DFT results

YVRu2 in Fm-3m, (100) surface
functional: r²SCAN
surface energy: 1.7 J/m2

PtIn(201) surface in C2/m, no. 12
functional: r²SCAN
work function: 4.5 eV

Na4W5S20 in P1, no. 1
functional: r2SCAN+rVV10
density: 4.29 g/cm³
energy above competing phases: 52 meV/atom
cohesive energy: 4.45 eV/atom

ZrNbGa4 in C2/m, no. 12
functional: r²SCAN
density: 7.60 g/cm³
energy above competing phases: 29 meV/atom
cohesive energy: 4.39 eV/atom
states at Fermi level: 0.24 per eV per atom

PaNb27V26C54 in P-3m1
functional: PBEsol
calculated band gap: 0.0 eV

Ni21Pd7B in R-3, no. 148
functional: r²SCAN
volume: 12 Å³/atom

KSc4GeAs2Te2 in R-3m, no. 166
functional: r²SCAN
formation energy: -1.3 eV/atom

orthorhombic Y3Ge5
functional: r²SCAN
formation energy: -0.8 eV/atom